First-principles data

Q: What does PBEsol at r2SCAN's lattice give for O-site C adjacent to H at an interstitial site in m-HfO₂ (charge -1, at a 4-fold site of O, C1 symmetry)?
A: The length of the defect's C-H bond is 1.124 Å.